Computed values

Compound; Space group; System; Method; Remark; ¹⁹F isotropic hyperfine interaction A_iso [MHz]; Anisotropic ¹⁹F hyperfine constant b (A∥ = a + 2b) [MHz]
HfSiO4; I41/amd; F on O's site next to Si on Hf's site, charge +2, spin 1/2, about C1 symmetry, nucleus: F with 1 Si at 1.64 Å and 1 Hf at 2.47 Å, part of the defect, 2.82 Å from the atom with the most spin; PBEsol on HSE06 geometries; in a test radical the isotropic part was over 25% off the all-electron value; -7.88; 1.69